Calculated properties

Formula; Symmetry; System; Theory; Remark; Result
hcp Hf(0001) slab; -; film thickness 12.5 Å; r²SCAN; -; surface energy 2.0 J m-2
CaCu₃Ge₄O₁₂; Im3̄, No. 204; -; optB86b-vdW+U+SOC; -; net magnetization 0.1 μB per atom
Sr₂PdAu₅Ga₂; P4mm, No. 99; -; r²SCAN; -; "reflectance R at λ = 589 nm 65.83 %; 589 nm refractive index 2.093; k (589 nm) 3.865; 193 nm refractive index 1.331; k (193 nm) 1.497"
VW₃Ir₄; Imm2, No. 44; -; PET-OMat-S (machine-learned potential); doubtful: the cell and its end members may not have kept one structure; enthalpy of mixing ΔH_mix from the Cmmm end members VIr and WIr 15.44 meV/atom
EuZnCuGa2; I212121; -; r²SCAN; -; ΔEf -0.4 eV atom⁻¹
SrFeO6I; P312; -; BEEF-vdW; not the ground state; maximum local spin moment 3.985 μ_B
MgB₂S₄(100) slab; I4/m, No. 87; film thickness 13.5 Å; PBEsol+D3(BJ); -; valence band maximum below the vacuum level 6.1 eV
HfZr2Zn3; P4/mmm; (110) surface, 9.3 Å film; r2SCAN+SOC; -; work function φ 4.2 eV
Cs2In2As2S; -; (110) film, about 12 Å thick (on the ordered crystal's own axes), with Rb for the outermost Cs; HSE; -; E_vac − E_CBM 2.2 eV
BaZrSiO₅; C2/c, No. 15; Lu-for-Ba substitution (Lu_{Ba}), 1 out of 4; HISS; -; "calculated largest Eg near the Fermi energy 5.683 eV; calculated E_LUMO − E_HOMO 0.105 eV; total spin magnetic moment of the cell 1 μ_B; maximum local spin moment 0.186 μ_B"
SrTi2Nb2O6; P4/mmm; neutral Nb vacancy, 33-atom cell, from the pure elements; GGA-PBEsol; -; defect formation energy 2.2 eV
NbNi₂Al₃; P4/mmm, No. 123; -; r²SCAN; -; average DOS within approximately ±0.4 eV of the Fermi level 0.391 states/eV per atom
Cu₂NiSnO₄; P2/m, No. 10; -; LDA; -; maximum local spin moment 0.000 μ_B
LaPtGaN; P4/nmm, No. 129; -; GGA-PBEsol; -; average DOS within approximately ±0.4 eV of the Fermi level 0.342 states/eV per atom
TaCrAlC(112̄0) slab; P6̄m2, No. 187; film thickness 6.0 Å; HSE; doubtful: it includes the strain energy of another functional's geometry; surface energy 2.6 J m-2
Al₄GaN₃As₂; P1, No. 1; -; HSE; -; calculated Eg 1.8 eV
BaRuIrAs2; -; (100) film, about 8 Å thick; HSE; -; work function φ 4.0 eV
Hf3TiC4; Pmmm; neutral Ti-on-Hf antisite (site 2 of 2), 32-atom cell, from the pure elements; LAK; doubtful: it includes the strain energy of another functional's geometry; defect formation energy 0.3 eV
Nb₆Mn₅Ru(001) slab; Immm, No. 71; film thickness 12.9 Å; HISS; -; work function φ 4.6 eV
TaMoS2Se2; P2/m; -; rVV10; -; ΔEf -0.8 eV atom⁻¹
Au₅Cu(110) slab; P4/mmm, No. 123; film thickness 4.0 Å; GGA-PBEsol; -; average DOS within approximately ±0.2 eV of the Fermi level 0.346 states/eV per atom
Ag₉Zn₂Ga; P4/mmm, No. 123; Cd-for-Zn substitution (Cd_{Zn}), 1 out of 4; r²SCAN; -; average DOS within approximately ±0.4 eV of the Fermi level 0.281 states/eV per atom
Sc₃Ga(311) slab; Pm3̄m, No. 221; film thickness 7.8 Å; r2SCAN+SOC; -; average DOS within approximately ±0.2 eV of the Fermi level 1.394 states/eV per atom
In₄Ga₄As₃Sb₅; Pmm2, No. 25; Sn-for-Sb substitution (Sn_{Sb}) (site 2 of 5), 1 out of 10; GGA-PBEsol; -; substitution energy 0.4 eV